Computed values

Compound & Symmetry & System & Functional & Remark & Result \\
\hline
polar orthorhombic (Pca21) HfO2 with Mg on 6.25% of the cation sites and compensating vacancies on 3.12% of the O sites & - & zero external stress, one Hf30Mg2O62 SQS supercell, one domain, index 1 for the long axis and 3 for the polar axis, pointing along P relative to fluorite & GGA-PBEsol & not checked against measurements & piezoelectric constant d33 -1.1 pm/V; piezoelectric constant d31 -1.3 pm/V; piezoelectric constant d32 -1.9 pm/V; piezoelectric constant d15 -0.3 pm/V; piezoelectric constant d24 8.6 pm/V; piezoelectric constant d33,f of a clamped film (along c) -2.13 pm/V \\
α-cristobalite SiO2(101) with 4.9 Q³ silanols/nm² & - & C atom (in a molecule with no bond to the surface; bonded to 3 H and N; one of 2 alike) of intact adsorbed SiMe3(NMe2), surface coverage 0.61 nm⁻² & r²SCAN on r²SCAN+rVV10 geometries & - & Bader charge of C (ground state) 0.36 e; Bader charge of C (with the core hole, counting its charge) -0.78 e; adsorbate's gain of Bader electrons with the core hole (which overstates the charge transfer) 0.06; range of the initial-state C 1s shifts over the like atoms (highest less lowest) 0.06 eV \\
amorphous Ta2O5 with 4.7 OH per nm² & - & reaction O-H* + RuCpEt(CO)2 → O-Ru(C5H5)(CO)2* + C2H6 (RuCpEt(CO)2 = dicarbonyl(cyclopentadienyl)(ethyl)ruthenium), 1.27 nm² cell, gas at 10 Pa & transition-state theory on ωB97M-V//r²SCAN+rVV10 & not checked against measurements; one patch of a glass that a learned potential made; the slab has a lower form & Arrhenius activation energy of desorption of the gaseous product (250 °C) 0.17 eV; log10 of the rate constant of desorption of the gaseous product in s⁻¹ (250 °C) 12.3 \\
decomposition of surface-bound CH3NH2 to CH3* and NH2* on Ru/Si-terminated CsCl-type RuSi (110) & - & - & harmonic transition-state theory on rev-vdW-DF2 & this method missed its lab check on barriers & log10 of the forward rate constant in s⁻¹ (200 °C) -10.0; log10 of the forward rate constant in s⁻¹ (300 °C) -6.0; log10 of the forward rate constant in s⁻¹ (400 °C) -3.2; log10 of the backward rate constant in s⁻¹ (300 °C, per site at unit coverages) -3.4; log10 of the reaction probability per collision from the gas (300 °C) -13.3 \\
amorphous GaZnO_x (Ga/Zn = 2/1) & - & O atom (bonded to 2 Ga and 2 Zn; 2.91 Å from the defect) at interstitial H (charge -1; as a hydroxyl; nearest metals Ga at 2.4 Å, Zn at 2.4 Å, Ga at 2.7 Å, Ga at 2.9 Å and Ga at 2.9 Å) & r²SCAN & such values missed their lab check; a learned potential made the glass; metals trap two of the electrons, and in HSE06 such forms are almost never as stable as charge +1; includes a lasting rearrangement of the glass & quadrupole coupling C_Q of ¹⁷O -3.56 MHz; field-gradient asymmetry η 0.71 \\
Ir & Fm-3m, #225 & aluminum replacing iridium at the pure edge (1/2)⟨110⟩ dislocation, Burgers vector b = 1/2⟨110⟩, ξ = ⟨112⟩, glide on (111), linear defect density of 1 per 9.4 Å & GGA-PBEsol & - & distance from Al to its nearest atom (at the core) 2.55 Å; Löwdin charge of Al (at the core) -0.53 e; distance of its best site from the core's centre 3.4 Å; excess Voronoi volume of its best site in the clean core 8.3 % \\
aqueous Si(OH)2-O in the ring Si(OH)2O(Si(OH)2O)3 & - & pre-attack state, target bond denoted by the dash & ωB97M-V/SMD//B3LYP-D4 & - & Si-O Wiberg bond order (bond to the leaving group) 0.69; intrinsic atomic orbital charge on the central Si 1.97 e; intrinsic atomic orbital charge on the leaving O -1.02 e; HOMO energy -11.429 eV; LUMO energy (may be a diffuse state) 0.392 eV \\
the gas-phase dissociative electron attachment e⁻ + HOCH2CH2OH → HOCHCH2OH + H⁻ & - & parent molecule: ethylene glycol & CCSD(T)//ωB97X-D3(BJ) & not checked against measurements & thermochemical threshold energy at 0 K 3.29 eV \\
amorphous Si3N4 with 4.3 NH2 and 4.3 NH per nm² & - & C atom (bonded to 2 H, C and Al; one of 3 alike) of intact adsorbed AlEt3, coverage 0.86 per nm² & r²SCAN ΔSCF on r²SCAN+rVV10 geometries & not checked against measurements; one small patch, and a learned potential made the glass; the surface is metastable, as it has a lower form & core-level C 1s binding-energy shift (relative to C bonded to 2 H, C and Al in gaseous AlEt3) -2.49 eV; initial-state part of the C 1s shift (relative to C bonded to 2 H, C and Al in gaseous AlEt3) -1.51 eV; final-state (screening) part of the C 1s shift (relative to C bonded to 2 H, C and Al in gaseous AlEt3) -0.98 eV \\
amorphous GaZnO_x (Ga/Zn = 1/5) & - & Zn atom (bonded to 4 O; to 3 O without the defect; 3.78 Å from the defect) at an O vacancy (charge 0; the missing O was bonded to 4 Zn; nearest metals Zn at 1.5 Å, Zn at 1.6 Å, Zn at 2.3 Å, Zn at 2.4 Å and Zn at 3.6 Å) & r²SCAN & not checked against measurements; a learned potential made the glass; with the core hole its sign may differ & initial-state Zn 1s binding-energy shift (relative to its element's mean in the defect-free film) 0.39 eV; initial-state Zn 1s binding-energy shift (relative to the same atom without the defect) -0.15 eV \\
m-ZrO2 & - & N atom occupying an O lattice site next to a C atom occupying an O lattice site, global-minimum configuration found for each charge state & HSE06 & not checked against measurements & relaxation volume (charge +1, Fermi level at the valence band top) 1.7 Å³; relaxation volume (charge +1, Fermi level at the conduction band bottom) 1.1 Å³; slope of the formation energy with tensile biaxial strain in the (001) plane (charge +1, Fermi level at the valence band top) 51 meV/%; slope of the formation energy with tensile strain under uniaxial stress along [100] (charge +1, Fermi level at the valence band top) -8 meV/% \\
single Cu adatom on Cu(111) at an Cl coverage of 0.25 ML & - & - & transition-state theory on r²SCAN+rVV10 & not checked against measurements; the added element's arrangement is assumed & rate per path of hopping in the easiest direction (25 °C) 2.2e+08 s⁻¹; rate per path of hopping in the easiest direction (100 °C) 1.6e+09 s⁻¹; rate per path of hopping in the easiest direction (250 °C) 1.5e+10 s⁻¹; rate per path of hopping in the easiest direction (400 °C) 5.3e+10 s⁻¹ \\
substitutional N at the O site in a-InGaZnO with In:Ga:Zn = 2:1:1 & - & site-averaged value & HSE06 & a learned potential made the glass; not checked against measurements, and a related check on crystals missed; a single hole may be bound too weakly & effective correlation energy U -0.09 eV \\
gas-phase reaction RhCp(CO)(OH2) → RhCp(OH2) + CO & - & - & ωB97M(2)//PBE0-D3(BJ) & not checked against measurements & bond dissociation enthalpy at 298 K 224.7 kJ/mol \\
SiCl4 adsorbed on fluorinated hexagonal La2O3(0001), with 15.0 F per nm² & - & intact molecule, surface coverage 0.83 nm^-2 & rev-vdW-DF2//r²SCAN+rVV10 & not checked against measurements; one of several forms of this termination; the surface is metastable, as it has a lower form & adsorption energy (negative if bound) -0.46 eV \\
gas-phase reaction cyclo[CH(SiH3)CHCHCHCH] → cyclo[C(SiH2)CHCHCHCH] + H2 & - & - & CCSD(T)//PBE0-D3(BJ) & not checked against measurements & reaction enthalpy at 298 K 183.2 kJ/mol \\
loss of a neutral Hf atom on electron ionization of gaseous Hf(NH2) to leave NH2⁺ and 2 free electrons & - & - & B2GP-PLYP-D3(BJ)//ωB97X-D3(BJ) & not checked against measurements; an atom's spin-orbit lowering may be too small & thermochemical threshold energy at 0 K 15.51 eV \\
decomposition of CH3OH* to CH3O* + H* on the (0001) surface of ruthenium precovered with ethylbenzene at 1.3 molecules per square nanometer & - & 1.59 nm² cell, PhEt: ethylbenzene & r²SCAN+rVV10//rev-vdW-DF2 & the same calculation in rev-vdW-DF2 missed its lab check on clean surfaces' barriers; any barrier to entering the layer is left out & energy of the transition state relative to the gas-phase reactant -0.17 eV \\
ionizing collision of an electron with a free BHCl2 molecule producing BCl2 + H⁺ + 2e & - & - & B2GP-PLYP-D3(BJ)//ωB97X-D3(BJ) & not checked against measurements & thermochemical threshold energy at 0 K 17.96 eV \\
gaseous MoOCl2(NMe3) & - & name: dichlorooxo(trimethylamine)molybdenum & ωB97M-V//ωB97X-D3(BJ) & not checked against measurements; a ground state's spin is unsure & adiabatic electron affinity 1.17 eV \\
Al adatom on the Al-terminated D0_22 Al3Ti(103) surface & - & ideal bulk truncation, energetically most favorable termination & GGA-PBEsol & not checked against measurements; this ideal face wouldn't be stable in equilibrium & effective formation energy (against the bulk, stoichiometric crystal at 300 °C) -0.12 eV \\
silicon (100) surface (2×1) whose dimers each carry one hydrogen atom and one NH2 group, with all the groups on the same side of the row & - & O atom (in C2H4O2; bonded to H and C) of reacted acetic acid (inserted into a surface Si-Si bond), surface coverage 0.85 nm⁻² & HSE06 ΔSCF on r²SCAN+rVV10 geometries & not checked against measurements; other products may be lower & core-level O 1s binding-energy shift (relative to O bonded to H and C in gaseous AcOH) -3.29 eV \\
loss of one H atom from adsorbed CHNH to the Co(0001) surface, leaving HCN* and H* & - & - & harmonic transition-state theory on r²SCAN+rVV10//rev-vdW-DF2 & the same calculation in rev-vdW-DF2 missed its lab check on barriers & log10 of the forward rate constant in s⁻¹ (200 °C) 1.5; log10 of the forward rate constant in s⁻¹ (300 °C) 3.6; log10 of the forward rate constant in s⁻¹ (400 °C) 5.0; log10 of the backward rate constant in s⁻¹ (300 °C, per site at unit coverages) -0.9 \\
dissociation of adsorbed Ni(NO) into adsorbed Ni and adsorbed NO on the Si-terminated NiSi2(111) surface & - & - & r²SCAN+rVV10//rev-vdW-DF2 & the same calculation in rev-vdW-DF2 missed its lab check & activation barrier from the adsorbed reactant 0.66 eV \\